Simulation summary

| Compound | Space group | Theory | Result |
|---|---|---|---|
| La8AuSn2 | C2/m | r²SCAN | orbital-resolved DOS at EF for La 5d (eV⁻¹ per La atom) 1.05; orbital-resolved DOS at EF for La 4f (eV⁻¹ per La atom) 0.12; orbital-resolved DOS at EF for Au 5d (eV⁻¹ per Au atom) 0.098; orbital-resolved DOS at EF for Sn 5s (eV⁻¹ per Sn atom) 0.018; orbital-resolved DOS at EF for Sn 5p (eV⁻¹ per Sn atom) 0.20 |
| rhombohedral Ag2CsF6Tl | R3, #146 | r2SCAN shifted to the HSE06 gap | RI at 589 nm (polarization ⊥ c) 1.69; n (E ∥ c, λ = 589 nm) 1.67 |
| monoclinic BiSc2Se6Tl3 | C2/m, #12 | r2SCAN+rVV10 | V/N 27.0 Å³/atom |
| MgV2O4 | P1 | r2SCAN+U | elastic stiffness constant C44 66.0 GPa; elastic stiffness constant C55 64.5 GPa; elastic stiffness constant C66 73.7 GPa; elastic stiffness constant C14 19.5 GPa; elastic stiffness constant C15 0.0 GPa; elastic stiffness constant C16 -0.1 GPa |
| CsCuRu2O8 | R-3 | r²SCAN | computed energy gap for the semiconducting spin direction 1.60 eV |
| orthorhombic AsBi3Y4 | Cmmm, #65 | r2SCAN+rVV10 | unscreened plasma frequency 1.97 eV; square root of the mean-square Fermi velocity 6.10 ×10⁵ m/s; ρ·λ 79.9 ×10⁻¹⁶ Ω m²; ħω_p,min 1.85 eV; max. plasma freq. 2.15 eV; resistivity–mean free path product along the best axis 68.4 ×10⁻¹⁶ Ω m² |
| orthorhombic CuHfS2SeTl | Cmcm, #63 | r2SCAN shifted to the HSE06 gap | computed offset of the absorption onset above the band gap 0.23 eV; energy at which direct absorption first reaches 10 per micrometre 2.79 eV; direct optical absorption coefficient α at λ = 589 nm 2.7 per μm; η_max of an ideal 0.5 μm thick solar cell (direct transitions only) 23.3 % |
| CaLaSn6 | P4/mmm | r²SCAN | B0 54 GPa |
| monoclinic HfSSe | C2/m, #12 | r2SCAN+rVV10 | avg. Bader charge (Hf) 2.17 e; avg. Bader charge (Se) -1.02 e; avg. Bader charge (S) -1.14 e |
| monoclinic Ca2O6RuYb | P21/c, #14 | r²SCAN | computed VBM–CBM gap 0.68 eV |
| monoclinic AlGe2V8 | C2/m, #12 | r²SCAN | ρλ along the worst axis 39.2 ×10⁻¹⁶ Ω m² |
| rhombohedral GaIrSnSr | R3m, #160 | r²SCAN | V/N 24.1 Å³/atom |
| monoclinic Cr3Ga4 | C2/m, #12 | r²SCAN | shortest Cr–Ga distance 2.55 Å |
| monoclinic Ag2O7Ru2 | C2/m, #12 | r2SCAN shifted to the HSE06 gap | computed offset of the absorption onset above the band gap 0.04 eV; energy at which direct absorption first reaches 10 per micrometre 1.66 eV; direct optical absorption coefficient α at λ = 589 nm 39 per μm; η_max of an ideal 0.5 μm thick solar cell (direct transitions only) 30.3 % |
| tetragonal AlCu3Pd4 | I4/mmm, #139 | r²SCAN | CIELAB lightness L* 82; redness (a*) 0.00; colour coordinate b* 8; chroma C* 8 |
| trigonal Ba3Ca4Mg3O24Si6Sr2 | P3, #143 | HSE06 | computed fundamental gap including spin–orbit effects 6.80 eV |
| V5Ru6Ge | P2/m | r²SCAN | avg. Bader charge (V) 1.11 e; avg. Bader charge (Ru) -0.95 e; avg. Bader charge (Ge) 0.12 e |
| tetragonal Ba2IrPd3Sb4 | P-4m2, #115 | r²SCAN | N(EF) including spin-orbit coupling 0.59 per eV per atom |
| cubic Laves phase Fe2Yb | Fd-3m, #227 | r²SCAN | interband ε2 at 3 eV 12; interband ε2 at 5 eV 5.5 |
| orthorhombic Ag2F5Rh | Cmcm, #63 | r²SCAN | EFG Vzz (Ag) 6.67 ×10²¹ V/m²; silver electric field gradient (EFG) asymmetry parameter 0.48; EFG Vzz (Rh) 9.91 ×10²¹ V/m²; rhodium electric field gradient (EFG) asymmetry parameter 0.06 |
| orthorhombic InO4W | Cmmm, #65 | r2SCAN+U | electron effective mass along [100] 0.99 m_e; electron effective mass me* along the c direction 1.4 m_e; effective mass of electrons along the crystallographic b axis 3.1 m_e |
| monoclinic Bi2O5Sr2 | P21/c, #14 | r²SCAN | electron effective mass me* along the c direction 0.52 m_e; effective mass of electrons along the crystallographic b axis 1.5 m_e; electron effective mass perpendicular to the bc plane 2.0 m_e |
| CaV3O8 | C2/m | r2SCAN+U | shear modulus μ 40.7 GPa; E-modulus 102 GPa; Poisson's ratio ν 0.26; density ρ 3.34 g/cm^3; incompressibility K 61.3 GPa; AU 1.1 |
| Rb2Ni(SO4)2·6H2O Tutton salt | - | r2SCAN+U | conduction-band density-of-states effective mass 13 m_e; electron effective density of states (Nc) at 300 K 1.2e+21 cm^-3; gap to the next-higher conduction band in the same spin channel 0.00 eV; energy offset to the CBM of the other spin channel 0.56 eV; hole eff. mass 8.3 m_e; hole DOS mass mdh 4.9 m_e |
| monoclinic F4LiPd | P21/c, #14 | r²SCAN | net magnetization 0.00 μB/atom |
| LaAu2ZnGa2 | P-3m1 | r²SCAN | unscreened Drude plasma energy 5.04 eV; smallest eigenvalue of the unscreened plasma frequency tensor 3.94 eV; ħω of the lowest plasmon 12.71 eV; quasi-static Q_LSPR (−ε1/ε2) at 633 nm 0.08; solar absorptivity of the opaque material 39 %; T_lum (film thickness 10 nm) 28 % |
| orthorhombic OSnTi3 | Cmcm, #63 | r²SCAN | interband ε2 at 0.5 eV 63; interband ε2 at 0.75 eV 41; interband ε2 at 1 eV 34; interband ε2 at 1.25 eV 32; interband ε2 at 1.5 eV 27; interband ε2 at 2 eV 19 |
| monoclinic AmBa4O12Ru3 | C2/m, #12 | r²SCAN | shortest Ru–O distance 1.94 Å; shortest Am–O distance 2.20 Å; shortest Ba–O distance 2.73 Å |
| monoclinic Cl6Rb3Tl | P21/c, #14 | r2SCAN+rVV10 | conduction-band density-of-states effective mass 0.98 m_e; electron effective density of states (Nc) at 300 K 2.4e+19 cm^-3; gap to the next-higher conduction band 0.22 eV; hole eff. mass 4.3 m_e; hole DOS mass mdh 6.7 m_e; effective valence band density of states (300 K) 4.4e+20 cm^-3 |
| cubic CuPtScSn | F-43m, #216 | r²SCAN | Sc 3d orbital occupancy per atom 2.0; occupied Sc 3d band centre relative to EF -2.59 eV; Pt 5d orbital occupancy per atom 9.1; occupied Pt 5d band centre relative to EF -3.82 eV; Cu 3d orbital occupancy per atom 9.8; occupied Cu 3d band centre relative to EF -3.29 eV |
| hexagonal AsCTaTi | P-6m2, #187 | r²SCAN | computed fundamental gap including spin–orbit effects 0.00 eV |
| rhombohedral Li6O6Pu | R-3m, #166 | r2SCAN shifted to the HSE06 gap | long-wavelength index of refraction 1.82; electronic part of the relative permittivity (εel) 3.31; index of refraction n for 589 nm light 1.86; birefringence Δn at long wavelengths 0.099; Δn(589 nm) 0.111; νd 25 |